Task: estimate the PET-OMAD-S (machine-learned potential) result for Cd3ZnS3Se in R3m.
Answer: C44 17.27 GPa, Poisson's ratio (Voigt–Reuss–Hill average) 0.353, longitudinal wave velocity of the polycrystalline aggregate 4.182 km s⁻¹, S-wave velocity of the polycrystalline material 1.993 km s⁻¹ and θ_D from elastic constants 231.3 K

Task: estimate the PET-MAD-S 1.6 (machine-learned potential) result for RbYCdN2 in P-4m2.
Answer: C44 6.37 GPa and Poisson's ratio (Voigt–Reuss–Hill average) 0.284

Q: What does SevenNet-0 (machine-learned potential) give for Al6N5As in P3m1 (remark: doubtful: it relaxed to a cell whose proportions differ from the given one's by over 8%)?
A: The C44 is 48.91 GPa.

Q: What does PBEsol give for GaAl2P2Sb in P3m1?
A: The C44 is 32.71 GPa, the Poisson's ratio (Voigt–Reuss–Hill average) is 0.277, the Vickers hardness (empirical model) is 5.506 GPa, the longitudinal wave velocity of the polycrystalline aggregate is 5.668 km s⁻¹, the S-wave velocity of the polycrystalline material is 3.146 km s⁻¹ and the θ_D from elastic constants is 366.4 K.

Task: estimate the LDA result for PbZnS2 in P3m1.
Answer: C44 -31.00 GPa

Q: What does r²SCAN give for B2 RuTi in Pm-3m?
A: The C44 is 93.01 GPa, the Poisson's ratio (Voigt–Reuss–Hill average) is 0.284, the longitudinal wave velocity of the polycrystalline aggregate is 6.776 km s⁻¹, the S-wave velocity of the polycrystalline material is 3.720 km s⁻¹ and the θ_D from elastic constants is 506.9 K.

Task: estimate the PET-OMAD-S (machine-learned potential) result for AuVO2 in R-3m.
Answer: C44 0.73 GPa and Poisson's ratio (Voigt–Reuss–Hill average) 0.319

Task: estimate the PET-MAD-S 1.6 (machine-learned potential) result for GaAl2As3 in P3m1 (fixed GaAl2P3 cell).
Answer: C44 35.44 GPa